Calculated properties

RPBE predicts that MgZn2Se3 (Imm2) (+4.5% uniaxial strain along [001]) has an electron effective mass m* of 0.13 m_0.
LDA predicts that InS (C2/m) has a lowest optical-branch frequency at the BZ center (negative for an imaginary mode) of 53.03 1/cm.
SevenNet-0 (machine-learned potential) predicts that orthorhombic ordered Mg₀.₄Zn₀.₆O (Imm2) (+1.5% biaxial strain in the (010) plane) has an atomic volume of 12.6 Å³ per atom.
GGA-PBEsol predicts that rhombohedral Ca₃AsPO₈ (R3m) has an E_f of -2.65 eV/atom.
r²SCAN gives trigonal TiSiC₂ (P3m1) (+1% uniaxial strain along [0001]) a lowest optical-branch frequency at the BZ center (negative for an imaginary mode) of 203.4 1/cm.
r²SCAN gives trigonal ordered AlP₀.₅As₀.₅ (P3m1) a unit-cell parameter a of 3.935 Å, a unit-cell parameter c of 19.42 Å, a mass per unit volume of 3.059 g cm⁻³, a mean nearest-neighbour (NN) spacing of 2.401 Å, a shortest center-to-vertex distance in the P coordination polyhedron of 2.381 Å and a distance from phosphorus to the furthest atom in its first coordination sphere of 2.398 Å.
GGA-PBE gives rhombohedral CaAg₄PSb (R3m) an atomic volume of 21.1 Å³ per atom.
PET-OMat-S (machine-learned potential) gives trigonal ordered YGa₁.₅Al₀.₅N₃ (P3m1) a lowest optical-branch frequency at the BZ center (negative for an imaginary mode) of -152.5 1/cm.
GGA-PBE gives monoclinic ordered Sn₀.₅Ge₀.₅Si₂As₄ (Pm) an E_f of 0.17 eV/atom.
PBE0 gives Be3MgO4 (I-42m) (-1.5% biaxial strain in the (100) plane) a theoretical band-gap energy of 8.55 eV.
rev-vdW-DF2 gives tetragonal Ba₂CaReS₆ (I4/m) (-3% uniaxial strain along [001], other dimensions held) a N(E) within ~0.2 eV of EF of 0.472 states/eV per atom.
r²SCAN predicts that trigonal NaFe₂O₃ (P3̄m1) (+1.5% uniaxial strain along [1-100]) (remark: not the ground state; doubtful) has a N(E) within ~0.2 eV of EF of 0.331 states/eV per atom and a spin polarization near EF of -100 %.